K2VTe3 in P-1, triclinic was studied in r2SCAN+rVV10, where its electrons per atom (filled shells, Te 5p) equals 4.7 and its band centre from the valence band top (filled shells, Te 5p) equals -1.86 eV.
Within r2SCAN+rVV10, C10H8Cl4CuN2 in P-1, triclinic is found to have an electrons per atom (filled shells, N 2p) of 3.6, a band centre from the valence band top (filled shells, N 2p) of -5.51 eV, an electrons per atom (filled shells, H 1s) of 0.7, a band centre from the valence band top (filled shells, H 1s) of -6.31 eV, an electrons per atom (filled shells, Cu 3d) of 9.3 and a band centre from the valence band top (filled shells, Cu 3d) of -2.15 eV.
PrPtSn in Pnma, orthorhombic was studied in DFT (r2SCAN), where its electrons per atom (filled shells, Pr 5d) equals 2.2, its band centre from the Fermi level (filled shells, Pr 5d) equals -2.43 eV, its electrons per atom (filled shells, Pt 5d) equals 9.0, its band centre from the Fermi level (filled shells, Pt 5d) equals -3.33 eV, its electrons per atom (filled shells, Sn 5s) equals 1.4 and its band centre from the Fermi level (filled shells, Sn 5s) equals -7.74 eV.
Within DFT (r2SCAN), SrCuGaSi2 in I-4m2 is found to have an electrons per atom (filled shells, Si 3p) of 3.3 and a band centre from the Fermi level (filled shells, Si 3p) of -3.61 eV.